Formula & Space group & System & Functional & Remark & Lowest optical phonon frequency at Γ (imaginary shown as negative) [1/cm] \\
\hline
Ba2Cd2AsSbF2 & P4mm, no. 99 & - & PET-MAD-S 1.6 (machine-learned potential) & - & 52.82 \\
HfZr & P-6m2 & +2% biaxial strain in the (0001) plane & PBEsol & - & 84.90 \\
CoAgBi6 & R-3, no. 148 & - & PET-OMat-S (machine-learned potential) & - & 27.27 \\
carbon dioxide & P4_2/mnm, no. 136 & external pressure of 4 GPa & HSE06+D3 & - & 134.8 \\
Cd4ZnSeTe4 & Cm, no. 8 & - & Stillinger-Weber (force field) & - & 57.17 \\
Co2Al & P6_3/mmc, no. 194 & - & EAM (force field) & - & -107.2 \\
RbZnP & P-6m2 & - & LDA & - & 83.90 \\
TaNbN & Cm, no. 8 & - & PET-OMAD-S (machine-learned potential) & - & 109.2 \\
Pt6NiBi & P4/mmm, no. 123 & - & r²SCAN & doubtful: the run may have ended in a false, metastable or unconverged electronic or spin state & -154.8 \\
Hf3TaTi4 & P4/mmm, no. 123 & - & MACE-MPA-0 (machine-learned potential) & - & 50.71 \\
Hf6SiGe5 & C2 & - & SevenNet-l3i5 (machine-learned potential) & - & 52.45 \\
HfTiZr4Sn4 & P4/m & - & PET-OMat-S (machine-learned potential) & - & 73.13 \\
Ag2Li2RhO4 & C2/m, no. 12 & - & SevenNet-l3i5 (machine-learned potential) & - & 65.95 \\
In2Ga4PSb5 & P3m1, no. 156 & - & PET-MAD-S 1.6 (machine-learned potential) & - & 25.60 \\
CoNi3Cu4 & R3m & - & EAM (force field) & - & 48.58 \\
Mo4Rh3Ni3 & P3m1 & - & MACE-MPA-0 (machine-learned potential) & - & -40.39 \\
Li8In & I4/mmm, no. 139 & - & PET-OMat-S (machine-learned potential) & doubtful: it relaxed to a cell whose proportions differ from the given one's by over 8% & 122.5 \\
RuAl5Cu2 & P-6m2, no. 187 & - & PET-OMat-S (machine-learned potential) & - & 22.88 \\
TaAg2Al2Ge & I4/mmm, no. 139 & - & PET-OMat-S (machine-learned potential) & - & -37.37 \\
In3GaP3Sb & Cm & - & PET-OMAD-S (machine-learned potential) & - & 38.81 \\
Ga3As2Se & P-3m1, no. 164 & - & SevenNet-l3i5 (machine-learned potential) & - & -54.40 \\
PbFe2F6 & P-31m, no. 162 & - & SevenNet-l3i5 (machine-learned potential) & doubtful: it relaxed to a cell whose proportions differ from the given one's by over 8% & 77.29 \\
LuScGe2O7 & C2, no. 5 & - & MACE-MPA-0+D3(BJ) (machine-learned potential) & - & 62.93 \\
SnHg3STe3 & P3m1, no. 156 & - & SevenNet-l3i5 (machine-learned potential) & - & 16.52 \\